Simulation summary

| Formula | Space group | Case | Functional | Specific surface energy [J/m²] |
|---|---|---|---|---|
| SrRh2P2 | I4/mmm | (105) surface | DFT (PBE) | 0.8 |
| BaSrAuSn | F$\bar{4}$3m | (111) face | DFT (r2SCAN) | 0.4 |